First-principles data

- cubic diamond (C), S(C)–S(C) center, charge -1, spin 1/2, about Cs symmetry, nucleus: S with 5 C at 1.79 to 1.92 Å and 1 S at 2.35 Å, part of the defect, 2.35 Å from the atom with the most spin: DFT-HSE06 (remark: the isotropic part lacks core polarization) ³³S hfcc a_iso 99.9 MHz, dipolar part T of the ³³S hyperfine tensor (A∥ = A_iso + 2T) 3.29 MHz
- amorphous Si2N2O with 1.7 NH2, 3.4 OH and 3.4 NH per nm², etch step (*NH)(*O)Si(OH)2 + H2O(g) → (*NH)Si(OH)3 + *OH (H2O breaking the Si-O back bond; once the site has reacted with 1 H2O), at the Si that starts bonded to O at 1.62, O at 1.63, O at 1.66 and N at 1.71 Å, whose 1.66 Å bond breaks, 1.18 nm² cell: rev-vdW-DF2//r2SCAN+rVV10 (remark: not checked against measurements; its edge-sharing tetrahedra may be unusually reactive; one patch of a glass that a learned potential made; one site of one small amorphous model; the surface is metastable, as it has a lower form) reaction energy ΔEr (product relative to isolated reactants) 0.17 eV
- quartz (SiO2) (space group P3221, no. 154), As(Si)–S(O) center, charge 0, spin 1/2, about C1 symmetry, nucleus: O with 1 Si at 1.63 Å and 1 As at 1.79 Å, 4.02 Å from the atom with the most spin: r2SCAN on HSE06 geometries ¹⁷O nuclear quadrupole coupling e²Qq/h -6.07 MHz, ∫(ρ↑ − ρ↓) dV over the atom's Voronoi cell 0.185 electrons
- hydroxylated α-Al2O3(0001), with 15.3 bridging OH per nm², those unreacted O-H bonds that were held in place (14 per cell) around the step O-SiMe3* + ZnEt2 → O-ZnEt* + SiMe3Et (earlier: SiMe3(NMe2) binds at O-H and loses NMe2 as HNMe2), 1.4 nm² cell: finite-field PBEsol (remark: not checked against measurements; another conformer than in r2SCAN+rVV10; each bond is taken as a local mode) summed IR stretch intensity (before the step, E ⊥ surface) 66 km/mol
- w-AlN, Ga(Al)–Si(Al) center, charge +1, atom: Ga with 4 N at 1.93 to 2.00 Å, part of the defect: PBEsol ΔSCF on r2SCAN geometries (remark: such values missed their lab check, which had only other elements) Ga 2p XPS chemical shift vs. Ga on the Al site (q = 0) 0.59 eV
- amorphous InGaZnO4 (cooled at 270 K/ps), O atom (of a hydroxyl; neighbours Zn at 1.94 Å (which has 4 O), Zn at 2.03 Å (4 O), In at 2.49 Å (4 O); H at 0.979 Å; 0.98 Å from the defect) at interstitial H (charge -1; as a hydroxyl; nearest metals Zn at 2.3 Å, Zn at 2.4 Å, In at 3.0 Å, Ga at 3.0 Å and In at 3.0 Å): LAK on r2SCAN geometries (remark: such values missed their lab check; a learned potential made the glass; metals trap two of the electrons, and in HSE06 such forms are almost never as stable as charge +1) nuclear quadrupole coupling constant C_Q of ¹⁷O -5.72 MHz, quadrupole asymmetry parameter η 0.35
- Si(001)–Al2O3 interface, Al atom (bonded to 3 O at 1.81 to 1.96 Å and 1 Al at 2.66 Å; 1.3 Å from the defect's centre; 4.6 Å into the amorphous Al2O3 from the interface) at an O vacancy (charge 0; 3.8 Å into the amorphous Al2O3 from the interface) in a stack: DFT-HSE06 (remark: one small model of the interface; includes a wider rearrangement of the stack) IAO atomic charge of aluminum in the electronic ground state 0.83 e
- amorphous In2O3, O atom (neighbours In at 2.15 Å (which has 6 O), In at 2.20 Å (5 O), In at 2.25 Å (6 O), In at 2.28 Å (6 O)), defect-free, quenched sample 6: HSE06 ΔSCF on r2SCAN geometries (remark: not checked against measurements; a learned potential made the glass) O 1s core-level shift (CLS) from the mean O binding energy in the pristine film 0.10 eV